Simulation summary

Q: What does r²SCAN+rVV10 give for CsHoCoSe3 (Cmcm) (remark: 4f levels left out)?
A: The calculated E$_g$ is 1.0 eV.

Experimentally, VOCl (Pmmn) has a band gap of 2.0 eV.
Q: What does r²SCAN+U+rVV10 give for VOCl (Pmmn, no. 59)?
A: The calculated E$_g$ is 1.6 eV.